Simulation summary

In2TaNbN4 [P-6m2], C substituting for N (next to 3 In and 3 Nb), 25% C / rev-vdW-DF2 / density of states within about 0.4 eV of the Fermi energy: 0.369 states/eV per atom